* a-Al2O3-coated a-InGa3Zn2O8, model's 5 In atoms bonded to five O in the amorphous InGa3Zn2O8 in a stack: PBEsol on HSE06 geometries (remark: atoms' shifts narrowly missed their lab check; one small model of the interface) avg. initial-state In 3d CLS vs. mean BE in the a-InGa3Zn2O8 interior -0.03 eV, minimum In 3d binding energy shift without final-state screening, measured from the average line inside the amorphous InGa3Zn2O8 -0.08 eV, max initial-state ΔEB(In 3d) relative to the average EB inside the amorphous InGa3Zn2O8 0.04 eV
* amorphous mixed oxide of indium, gallium and zinc in the atomic proportions 3:1:1, In atom (with a share of the trapped electrons; neighbours O at 2.13, 2.18 and 2.34 Å; nearest metal Zn at 2.61 Å; 2.87 Å from the defect) at interstitial H (charge -1; as a hydroxyl; nearest metals In at 2.7 Å, In at 2.8 Å, In at 2.9 Å, Ga at 2.9 Å and Zn at 3.1 Å): r2SCAN ΔSCF (remark: not checked against measurements; a learned potential made the glass; it may ionize in a larger cell; metals trap two of the electrons, and in HSE06 such forms are almost never as stable as charge +1; includes a lasting rearrangement of the glass; without the cell's charged background, about 0.2 eV higher per unit of positive charge) In 3d XPS binding energy shift vs. the mean over In atoms in the defect-free film -0.62 eV
* polar orthorhombic (Pca21) HfO2 with Sc on 12.5% of the cation sites and F on 6.25% of the anion sites, stress-free, one quasi-random Hf28Sc4O60F4 cell, single domain, axis 1 the long one and 3 along the polarization as counted from fluorite: GGA-PBEsol (remark: not checked against measurements) elastic stiffness constant C11 373 GPa, elastic stiffness constant C22 377 GPa, elastic stiffness constant C33 378 GPa, elastic stiffness constant C23 126 GPa, elastic stiffness constant C13 109 GPa, elastic stiffness constant C12 143 GPa
* amorphous In-Ga-Zn oxide (In:Ga:Zn = 2:3:1), Ga atom (bonded to 5 O; 2.81 Å from the defect) at interstitial H (charge -1; as a hydroxyl; nearest metals Zn at 2.5 Å, Ga at 2.5 Å, Ga at 2.6 Å, Ga at 2.8 Å and Ga at 3.2 Å): r²SCAN (remark: not checked against measurements; a learned potential made the glass; metals trap two of the electrons, and in HSE06 such forms are almost never as stable as charge +1; without the cell's charged background, about 0.2 eV higher per unit of positive charge; with the core hole its sign may differ) initial-state contribution to the Ga 1s binding energy shift from the average over Ga atoms in the defect-free film -0.13 eV, initial-state Ga 1s core-level binding energy shift relative to the same atom in the defect-free structure -0.05 eV
* a single Cu adatom at a close-packed step, with W in every second site of its edge, of Cu(100): transition-state theory on RPBE with PBEsol's prefactor (remark: the same calculation in r2SCAN+rVV10 missed its lab check on barriers; the added element's arrangement is assumed) hop frequency per pathway for crossing the descending step at 25 °C 40000 s⁻¹, hop frequency per pathway for crossing the descending step at 100 °C 1.6e+06 s⁻¹, hop frequency per pathway for crossing the descending step at 250 °C 1.1e+08 s⁻¹, hop frequency per pathway for crossing the descending step at 400 °C 1.1e+09 s⁻¹
* As-site-doped GaAs (F-43m) with 6.9×10²⁰ C atoms per cm³ (3.12% of that sublattice), periodic charge-neutral doping, pristine r2SCAN lattice constants, SOC not included: r²SCAN (remark: not checked against measurements) rms hole–defect scattering matrix element of the dopant multiplied by supercell volume Ω, for q = 0.55 Å⁻¹ at 0.27 eV from the valence band maximum 48 eV Å³
* gas-phase MoCl5·Si(O)(OSiH3)2 reactant adduct prior to conversion into Mo(OSiCl(OSiH3)2)Cl4, doublet; second reactant: a molecular model of a silanone, which is an Si=O; surface modeled: silica: PBE0-D3(BJ)//ωB97X-D3(BJ) (remark: not checked against measurements) enthalpy minus the summed enthalpies of the isolated reactants, all at 298 K -63.1 kJ/mol
* dissociative ionization of gas-phase ClNO by electron impact to give NO⁺ + Cl + 2e⁻: B2GP-PLYP-D3(BJ)//ωB97X-D3(BJ) (remark: not checked against measurements) reaction threshold energy from thermochemistry at 0 K 10.81 eV
* gaseous ZrHCl3, name: trichlorohydridozirconium: ωB97X-D3(BJ) R_Zr–H 1.822 Å, r(Zr-Cl) (center to ligand) 2.314 Å, bond angle ∠(Cl–Zr–Cl) 113 deg, smallest angle between Zr–Cl and Zr–H bonds at the same Zr atom 105 deg, widest Cl–Zr–H angle 106 deg
* two-atom system of uncharged Fe and Rh in free space, lowest electronic state found, head-on collision, vs. center-of-mass energy: scalar-relativistic MP2 (remark: not checked against measurements; far from CCSD(T), as second order isn't enough) r_min(E = 10 eV) 1.356 Å, r_min(E = 30 eV) 1.216 Å
* Cu2O(100) with 5.6 bridging OH per 100 Å² (model for the native oxide on copper), reaction Hf(OtBu)4 → Hf(OtBu)3* + OtBu* (with further changes of bonds; Hf(OtBu)4 = tetrakis(tert-butoxo)hafnium), supercell area 1.43 nm², p_gas = 10 Pa: transition-state theory on optB88-vdW//r2SCAN+rVV10 (remark: r2SCAN+rVV10 missed its lab check on sticking probabilities; crowded by its periodic images; includes a rearrangement of the surface; other bonds change too; the product can fall back, so it assumes a further step that takes 1 s; with estimated vibrations) log10 of the net turnover frequency in s⁻¹ at 150 °C, neglecting competing reactions -1.2, log10 of the net turnover frequency in s⁻¹ at 250 °C, neglecting competing reactions -4.6, log10 of the net turnover frequency in s⁻¹ at 350 °C, neglecting competing reactions -7.0, log10 of the net turnover frequency in s⁻¹ at 450 °C, neglecting competing reactions -8.6
* MgCl2(10-14), reaction Mg(OiPr)2* → Mg vacancy + Mg(OiPr)2(g) at a top Mg atom (originally bonded to 5 Cl), periodic surface cell, 1.56 nm² in area: HSE06-D3(BJ)//r2SCAN+rVV10 (remark: not checked against measurements) E_des of the etch product 4.50 eV
* bare monoclinic HfO2(001), O atom (in C5H7O2; bonded to C, and to 2 Hf of the surface) of reacted acetylacetone (enol) (split into C5H7O2 (on Hf) and H (on O)), coverage 0.95 per nm²: HSE06 ΔSCF on r2SCAN+rVV10 geometries (remark: its lab check passed, but had no case like this; the surface is metastable, as it has a lower form; other products may be lower) O 1s BE (vs. E_vac of the adsorbate-free surface, one-point calibration to experiment) 538.24 eV, O 1s CLS relative to the substrate component 2.19 eV
* P-for-N substitution at the (21-30) 180° domain wall of wurtzite-structure AlN, IDB* wall with one kink per 2.5 unit cells, moving by kink propagation, q = 0, wall area per defect 82 Å²: LDA on r2SCAN+rVV10 geometries (remark: not checked against measurements) domain-wall step barrier through the defect, easier direction 0.773 eV, Ea for the wall step through the defect, harder direction 0.789 eV, overall migration barrier of the domain wall past the defect in the easier direction 1.183 eV, highest overall energy barrier for domain-wall motion past the defect in the harder direction 1.222 eV, total barrier to moving the same area of domain wall with no defect present 0.976 eV
* elementary step Mo(C6H6)(CO)* + * → Mo(C6H6)* + CO* on Mo(110): RPBE//rev-vdW-DF2 (remark: close to its periodic image, so may depend on the cell's size; an earlier saddle may be higher) Ea from the adsorbed reactant 0.51 eV
* *CHOH → *HCO + *H on the Al/Sc-terminated Al3Sc(111) facet: optB88-vdW//rev-vdW-DF2 (remark: not checked against measurements) reaction energy relative to isolated adsorbed species, without coadsorbate interactions -0.71 eV